Ca₃LaSi₈ (P4̄m2, No. 115) was studied in r2SCAN, where its lanthanum 5d occupation number per atom equals 2.4, its mean energy of the filled lanthanum 5d states measured from the Fermi level equals -2.86 eV, its lanthanum 4f occupation number per atom equals 0.2, its mean energy of the filled lanthanum 4f states measured from the Fermi level equals -1.67 eV, its silicon 3p occupation number per atom equals 3.2 and its mean energy of the filled silicon 3p states measured from the Fermi level equals -3.78 eV.
Within r2SCAN, Pd₂Pt₆B (Fm3̄m, No. 225) is found to have a palladium 4d occupation number per atom of 9.2, a mean energy of the filled palladium 4d states measured from the Fermi level of -2.36 eV, a platinum 5d occupation number per atom of 8.9, a mean energy of the filled platinum 5d states measured from the Fermi level of -3.23 eV, a boron 2p occupation number per atom of 2.5 and a mean energy of the filled boron 2p states measured from the Fermi level of -5.98 eV.
Within r2SCAN+rVV10, Rb2BaPb2S4 (C2/m) is found to have a lead 6p occupation number per atom of 1.9, a sulfur 3p occupation number per atom of 5.0 and an occupied S 3p band center relative to the valence band maximum of -1.66 eV.
CuSeO₄·H₂O (P1̄, No. 2) was studied in r2SCAN+U, where its copper 3d occupation number per atom equals 9.2, its occupied Cu 3d band center relative to the valence band maximum equals -2.97 eV, its hydrogen 1s occupation number per atom equals 0.4, its occupied H 1s band center relative to the valence band maximum equals -7.23 eV, its selenium 4p occupation number per atom equals 1.4 and its occupied Se 4p band center relative to the valence band maximum equals -5.60 eV.
Within r2SCAN, TiNbAl₆ (P4/mmm, No. 123) is found to have a titanium 3d occupation number per atom of 3.2, a mean energy of the filled titanium 3d states measured from the Fermi level of -1.45 eV, a niobium 4d occupation number per atom of 4.7, a mean energy of the filled niobium 4d states measured from the Fermi level of -2.21 eV, an aluminum 3p occupation number per atom of 2.1 and a mean energy of the filled aluminum 3p states measured from the Fermi level of -3.68 eV.
Within r2SCAN, VNi₅Ga₄ (P4/mmm, No. 123) is found to have a vanadium 3d occupation number per atom of 3.9, a mean energy of the filled vanadium 3d states measured from the Fermi level of -2.10 eV, a nickel 3d occupation number per atom of 8.9, a mean energy of the filled nickel 3d states measured from the Fermi level of -2.31 eV, a gallium 4s occupation number per atom of 1.1 and a mean energy of the filled gallium 4s states measured from the Fermi level of -7.90 eV.
CaSc2Pd4Ga (R-3m) was studied in r2SCAN, where its scandium 3d occupation number per atom equals 1.7, its mean energy of the filled scandium 3d states measured from the Fermi level equals -2.47 eV, its palladium 4d occupation number per atom equals 9.4, its mean energy of the filled palladium 4d states measured from the Fermi level equals -3.42 eV, its gallium 4s occupation number per atom equals 1.2 and its mean energy of the filled gallium 4s states measured from the Fermi level equals -6.90 eV.
Within r2SCAN, BaRhGe3 (I4mm) is found to have a germanium 4p occupation number per atom of 2.8 and a mean energy of the filled germanium 4p states measured from the Fermi level of -2.92 eV.
Within r2SCAN, ZrNiCuIn (F4̄3m, No. 216) is found to have a zirconium 4d occupation number per atom of 3.3, a mean energy of the filled zirconium 4d states measured from the Fermi level of -2.37 eV, a nickel 3d occupation number per atom of 8.9, a mean energy of the filled nickel 3d states measured from the Fermi level of -1.74 eV, a copper 3d occupation number per atom of 9.7 and a mean energy of the filled copper 3d states measured from the Fermi level of -3.38 eV.
AgWAsO₆ (P3̄1c, No. 163) was studied in r2SCAN, where its arsenic 4p occupation number per atom equals 1.1, its occupied As 4p band center relative to the valence band maximum equals -6.99 eV, its oxygen 2p occupation number per atom equals 4.9 and its occupied O 2p band center relative to the valence band maximum equals -4.15 eV.
In3AlO6 (R-3) was studied in r2SCAN, where its indium 5s occupation number per atom equals 0.5, its occupied In 5s band center relative to the valence band maximum equals -4.69 eV, its indium 5p occupation number per atom equals 0.7, its occupied In 5p band center relative to the valence band maximum equals -2.95 eV, its aluminum 3p occupation number per atom equals 0.7 and its occupied Al 3p band center relative to the valence band maximum equals -3.31 eV.
Within r2SCAN+rVV10, KPaSe4 (Cmme) is found to have a potassium 3p occupation number per atom of 6.0, an occupied K 3p band center relative to the valence band maximum of -14.36 eV, a protactinium 6d occupation number per atom of 2.8, a protactinium 5f occupation number per atom of 1.6, an occupied Pa 5f band center relative to the valence band maximum of -1.77 eV and a selenium 4p occupation number per atom of 4.3.
Within r2SCAN+rVV10, C19H20INO3 (P1) is found to have a nitrogen 2p occupation number per atom of 2.8, an occupied N 2p band center relative to the valence band maximum of -6.43 eV, an iodine 5p occupation number per atom of 5.7 and an occupied I 5p band center relative to the valence band maximum of -0.87 eV.
VMo₄Cr (P4/mmm, No. 123) was studied in r2SCAN, where its vanadium 3d occupation number per atom equals 3.8, its mean energy of the filled vanadium 3d states measured from the Fermi level equals -1.90 eV, its molybdenum 4d occupation number per atom equals 5.2, its mean energy of the filled molybdenum 4d states measured from the Fermi level equals -2.71 eV, its chromium 3d occupation number per atom equals 5.1 and its mean energy of the filled chromium 3d states measured from the Fermi level equals -2.18 eV.
Within r2SCAN+U, Ac₄NiAl₃O₁₂ (I4/mmm, No. 139) is found to have a nickel 3d occupation number per atom of 8.0, an occupied Ni 3d band center relative to the valence band maximum of -3.52 eV, an aluminum 3p occupation number per atom of 0.6, an occupied Al 3p band center relative to the valence band maximum of -4.12 eV, an actinium 6d occupation number per atom of 1.0 and an occupied Ac 6d band center relative to the valence band maximum of -2.84 eV.
TlPbGeCl5 (C2/c) was studied in r2SCAN+rVV10, where its germanium 4s occupation number per atom equals 1.9, its occupied Ge 4s band center relative to the valence band maximum equals -5.47 eV, its germanium 4p occupation number per atom equals 1.6, its chlorine 3p occupation number per atom equals 5.4 and its occupied Cl 3p band center relative to the valence band maximum equals -2.23 eV.
Within r2SCAN, Mo₃CoB₃ (Cmcm, No. 63) is found to have a molybdenum 4d occupation number per atom of 5.1, a mean energy of the filled molybdenum 4d states measured from the Fermi level of -3.61 eV, a cobalt 3d occupation number per atom of 7.8, a mean energy of the filled cobalt 3d states measured from the Fermi level of -2.33 eV, a boron 2p occupation number per atom of 2.5 and a mean energy of the filled boron 2p states measured from the Fermi level of -4.94 eV.
Within r2SCAN, Zr₂NiC (Cmcm, No. 63) is found to have a zirconium 4d occupation number per atom of 2.9, a mean energy of the filled zirconium 4d states measured from the Fermi level of -2.69 eV, a nickel 3d occupation number per atom of 8.8, a mean energy of the filled nickel 3d states measured from the Fermi level of -2.47 eV, a carbon 2p occupation number per atom of 3.3 and a mean energy of the filled carbon 2p states measured from the Fermi level of -2.84 eV.
V8MoRu2 (C2/m) was studied in r2SCAN, where its vanadium 3d occupation number per atom equals 3.9, its mean energy of the filled vanadium 3d states measured from the Fermi level equals -1.72 eV, its molybdenum 4d occupation number per atom equals 5.5, its mean energy of the filled molybdenum 4d states measured from the Fermi level equals -2.39 eV, its ruthenium 4d occupation number per atom equals 7.3 and its mean energy of the filled ruthenium 4d states measured from the Fermi level equals -3.21 eV.
Within r2SCAN, La₃YTi₄O₁₄ (R3̄m, No. 166) is found to have a lanthanum 5d occupation number per atom of 1.1, an occupied La 5d band center relative to the valence band maximum of -2.72 eV, a lanthanum 4f occupation number per atom of 0.2, an occupied La 4f band center relative to the valence band maximum of -1.62 eV, an yttrium 4d occupation number per atom of 1.1 and an occupied Y 4d band center relative to the valence band maximum of -2.62 eV.
V₁₂CoSn₃ (Pmmm, No. 47) was studied in r2SCAN, where its vanadium 3d occupation number per atom equals 4.0, its mean energy of the filled vanadium 3d states measured from the Fermi level equals -1.56 eV, its cobalt 3d occupation number per atom equals 7.7, its mean energy of the filled cobalt 3d states measured from the Fermi level equals -2.40 eV, its tin 5s occupation number per atom equals 1.3 and its mean energy of the filled tin 5s states measured from the Fermi level equals -8.66 eV.
Within r2SCAN, CsLiN₂H₄S₂O₆ (P1̄, No. 2) is found to have a cesium 5p occupation number per atom of 6.0, an occupied Cs 5p band center relative to the valence band maximum of -5.64 eV, a nitrogen 2p occupation number per atom of 4.3, an occupied N 2p band center relative to the valence band maximum of -4.11 eV, a hydrogen 1s occupation number per atom of 0.5 and an occupied H 1s band center relative to the valence band maximum of -6.73 eV.
Within r2SCAN+rVV10, La₂IBr₂ (C2/m, No. 12) is found to have a bromine 4p occupation number per atom of 5.1 and a mean energy of the filled bromine 4p states measured from the Fermi level of -6.00 eV.
CsRbMnCl₄ (P2₁/m, No. 11) was studied in r2SCAN+U+rVV10, where its chlorine 3p occupation number per atom equals 5.7 and its occupied Cl 3p band center relative to the valence band maximum equals -1.95 eV.
AgMg3S4 (Pm-3m) was studied in r2SCAN, where its silver 4d occupation number per atom equals 9.6, its mean energy of the filled silver 4d states measured from the Fermi level equals -4.32 eV, its sulfur 3p occupation number per atom equals 5.3 and its mean energy of the filled sulfur 3p states measured from the Fermi level equals -3.00 eV.
AgCO2N6 (P2/c) was studied in r2SCAN, where its nitrogen 2p occupation number per atom equals 2.7 and its occupied N 2p band center relative to the valence band maximum equals -5.54 eV.
Within r2SCAN, Sc3Pt2In3 (P-62m) is found to have an indium 5p occupation number per atom of 2.4 and a mean energy of the filled indium 5p states measured from the Fermi level of -2.85 eV.
Within r2SCAN, Mg₅PdAg₄ (P4/mmm, No. 123) is found to have a palladium 4d occupation number per atom of 9.7, a mean energy of the filled palladium 4d states measured from the Fermi level of -3.11 eV, a silver 4d occupation number per atom of 9.9 and a mean energy of the filled silver 4d states measured from the Fermi level of -5.36 eV.
Within r2SCAN+U, Sr2MnMoO6 (I4/m) is found to have a manganese 3d occupation number per atom of 4.9, an occupied Mn 3d band center relative to the valence band maximum of -4.24 eV, a molybdenum 4d occupation number per atom of 3.5, an occupied Mo 4d band center relative to the valence band maximum of -5.20 eV, an oxygen 2p occupation number per atom of 5.1 and an occupied O 2p band center relative to the valence band maximum of -3.84 eV.
RbCeHgTe₃ (Cmcm, No. 63) was studied in r2SCAN+rVV10, where its rubidium 4p occupation number per atom equals 6.0, its occupied Rb 4p band center relative to the valence band maximum equals -11.64 eV, its cerium 5d occupation number per atom equals 1.9, its cerium 4f occupation number per atom equals 1.3, its occupied Ce 4f band center relative to the valence band maximum equals -0.15 eV and its mercury 5d occupation number per atom equals 9.9.
Ra₂PuO₂(PO₄)₂ (C2/m, No. 12) was studied in r2SCAN+U, where its plutonium 6d occupation number per atom equals 1.6, its occupied Pu 6d band center relative to the valence band maximum equals -3.90 eV, its plutonium 5f occupation number per atom equals 4.8, its occupied Pu 5f band center relative to the valence band maximum equals -1.87 eV, its phosphorus 3p occupation number per atom equals 1.1 and its occupied P 3p band center relative to the valence band maximum equals -4.51 eV.
Within r2SCAN, Ca3Ga4Ge2 (C2/m) is found to have a germanium 4p occupation number per atom of 3.4 and a mean energy of the filled germanium 4p states measured from the Fermi level of -2.99 eV.